With DFT (r2SCAN), we obtain for Cu₂LaSi₂ [Fmmm] a K0 of 113 GPa.

Calculations on a neutral vacant N site (VN) (site 1 of 8) in AlIn₇N₈ [P3m1] (48-site supercell) with DFT-PBEsol (remark: doubtful: the moment doesn't fit the electron count, so bands are partly filled on this k-mesh) yield a net spin magnetization integrated over the cell of 0.741 μB and a maximum local spin moment of 0.061 μB.